First-principles data

1. a single Rh adatom at a B step (with a triangular microfacet), with Zn in every second site of its edge, of Rh(111): GGA-PBEsol (remark: the adatom is metastable, as it's lower once it enters or rearranges the surface; the added element's arrangement is assumed) shortest distance to an Rh atom at the bottom of the step 2.52 angstrom, Bader charge at the step's foot -0.07 e, absolute value of the Hirshfeld magnetic moment at the step's foot 0.00 μB